DFT results

## TaV2C2 (Immm)
SevenNet-l3i5 (machine-learned potential) results
B0: 254 GPa

## TaTi2C2N (P3m1)
MACE-MPA-0 (machine-learned potential) results
B0: 286 GPa

## monoclinic Ag2K3RbSb2 (Pm, monoclinic)
DFT-PBEsol results
B0: 19 GPa

## tetragonal AgAl3Cu (I4mm, tetragonal)
MACE-MPA-0 (machine-learned potential) results
B0: 92 GPa

## tetragonal Al4BP5 (I-4m2, tetragonal)
DFT-PBEsol results
B0: 96 GPa

## monoclinic Ba2Bi2O2S3 (C2/m, monoclinic)
DFT-PBEsol results
B0: 46 GPa

## tetragonal CCrFe2Sn (P4/mmm, tetragonal)
DFT-PBEsol results
B0: 198 GPa

## trigonal B2F2O3Pb (P31m, trigonal)
rVV10 results
B0: 78 GPa

## monoclinic S3SbZn (C2/m, monoclinic)
rVV10 results
B0: 28 GPa

## tetragonal Ir2VW (P4/mmm, tetragonal)
PET-OMat-S (machine-learned potential) results
B0: 281 GPa

## BaHfN2 (I-42d)
DFT-PBEsol results
B0: 89 GPa

## rhombohedral H6NiSr (R-3m, rhombohedral)
DFT-PBEsol results
B0: 41 GPa

## trigonal Au2KNaTe2 (P-3m1, trigonal)
DFT-PBEsol results
B0: 34 GPa

## trigonal Pb3S2Se (P-3m1, trigonal)
DFT-PBEsol results
B0: 58 GPa

## Ba2Sb2Se5 (P21/c)
DFT-PBEsol results
B0: 22 GPa

## hexagonal ordered Mo0.25W0.75N2 (P-6m2, hexagonal)
hybrid DFT (HSE06) results
B0: 392 GPa

## cubic MoNbNiTa (F-43m, cubic)
MACE-MPA-0 (machine-learned potential) results
B0: 217 GPa

## W2TiCuAl8 (P312)
MACE-MPA-0 (machine-learned potential) results
B0: 140 GPa

## tetragonal CuOTeY (P4/nmm, tetragonal)
SevenNet-0 (machine-learned potential) results
B0: 81 GPa

## monoclinic FN2Sr2 (C2/c, monoclinic)
DFT-PBEsol results
B0: 56 GPa

## BaMgTe2 (R3m)
DFT-PBEsol results
B0: 39 GPa

## hexagonal GeNiSc (P6_3mc, hexagonal)
PET-OMat-S (machine-learned potential) results
B0: 112 GPa

## triclinic Au2GeSe2Te2Zn (P1, triclinic)
PET-MAD-S 1.6 (machine-learned potential) results
B0: 21 GPa

## Ba3B2Hf3O12 (P-62m)
SevenNet-0 (machine-learned potential) results
B0: 134 GPa